Simulation summary

compound	symmetry	case	functional	remark	specific surface energy [J/m²]
GdY17Ga6O36	Cm	(31-1) surface	DFT (r2SCAN)	may be polar	1.18